Calculated properties

Calculations on the aqueous conversion of [Ta(H2P2O7)(OH)3(H2O)] (distorted octahedral, singlet, ligand bound by 2 phosphoryl O, protonated at phosphoryl O ×2) to [Ta(H3P2O7)(OH)4(H2O)] (octahedral, singlet, ligand bound by 1 phosphoryl O, protonated at phosphoryl O ×3) (balanced by liquid water; ligand, in any protonation state: pyrophosphate) with LC-ωPBE-D3(BJ)/SMD//B3LYP-D4 with no outer waters (remark: not checked against measurements) yield a Gibbs energy change under standard-state conditions at 25 °C of 29.7 kJ/mol.

Calculations on the aqueous conversion of [Al(C6H6NO6)(H2O)2] (octahedral, singlet, ligand bound by 1 amine N and 3 carboxyl O) to [Al(C6H6NO6)(H2O)] (trigonal bipyramidal, singlet, ligand bound by 1 amine N and 3 carboxyl O) (balanced by liquid water; ligand, in any protonation state: nitrilotriacetate) with r2SCAN-D4/SMD//B3LYP-D4 with no outer waters (remark: not checked against measurements) yield a Gibbs energy change under standard-state conditions at 25 °C of 19.9 kJ/mol.